crystal; space group; case; theory; result
HfV3In2C2; P3m1; -; r²SCAN; density of states within about 0.2 eV of the Fermi energy 0.644 states/eV per atom
Fe2Pt3Ni; P4/mmm; (101) slab, 10.4 Å film; GGA-PBEsol; workfunction 4.84 eV